Calculated properties

At the r2SCAN+rVV10 level, a surface Zr atom (bonded to 6 O and H; 0.9 Å below the adsorbate-free surface's top heavy atom) beside intact adsorbed SiH3(NiPr2) on bare monoclinic-phase ZrO2 (-111) substrate (coverage 0.75 per nm²) shows a shortest bond length Zr-O of 2.01 Å, a longest bond length Zr-O of 2.36 Å and a bond length Zr-H of 2.07 Å.